First-principles data

According to vdW-DF2, SiH2I2 adsorbed on bare Ni(111) (coverage 1.20 per nm², intact) (remark: the same calculation in r2SCAN+rVV10 missed its lab check; at best metastable, as a reacted form is lower in r2SCAN+rVV10) has an adsorption energy (negative if bound) of -0.55 eV. At the r2SCAN+rVV10//rev-vdW-DF2 level, H₂ on NH-precovered Mo(110) (12.5 NH/nm²) (1.12 nm² cell) (remark: the same calculation in rev-vdW-DF2 missed its lab check on clean surfaces) shows an adsorption energy (negative if bound) of -0.12 eV. According to rev-vdW-DF2, SiH₄/NiSi₂(111) (Si termination, PF₃ precoverage 1.7 nm⁻²) (1.15 nm² cell) (remark: this method missed its lab check on clean surfaces) has an adsorption energy (negative if bound) of -0.24 eV and a change in adsorption energy from the clean surface (positive if weaker) of -0.03 eV. At the RPBE//rev-vdW-DF2 level, adsorbed SiH₂I₂ on the Si-terminated (111) surface of C54-phase TiSi₂ at a N(CH₃)₂ precoverage of 3.7 nm⁻² (1.36 nm² cell) (remark: the same calculation in rev-vdW-DF2 missed its lab check on clean surfaces; it may split as it lands) shows an adsorption energy (negative if bound) of 0.25 eV.